Calculated properties

oxygen vacancy in 2:1:1 amorphous In-Ga-Zn oxide (In:Ga:Zn cation ratio), sample size 32 (sites that can act as electron traps), Fermi level at E_C | HISS (remark: a learned potential made the glass; not checked against measurements) | site fraction with stable q = 0: 50 % | site fraction with stable q = +2: 50 %
oxygen vacancy in 1:2:1 amorphous In-Ga-Zn oxide (In:Ga:Zn cation ratio), sample size 32 (sites that can act as electron traps), Fermi level at E_C | HSE06 (remark: a learned potential made the glass; not checked against measurements) | site fraction with stable q = 0: 56 % | site fraction with stable q = +2: 44 %
oxygen vacancy in amorphous Sn–Zn–O (Sn:Zn = 1:2), sample size 24 (sites that can act as electron traps), Fermi level at E_C | DD-PBE0 (remark: a learned potential made the glass; not checked against measurements) | site fraction with stable q = 0: 79 % | site fraction with stable q = +2: 21 %
oxygen vacancy in 1:1:1 amorphous In-Ga-Mg oxide (In:Ga:Mg cation ratio), sample size 24 (sites that can act as electron traps), Fermi level at E_C | DD-PBE0 (remark: a learned potential made the glass; not checked against measurements) | site fraction with stable q = 0: 100 %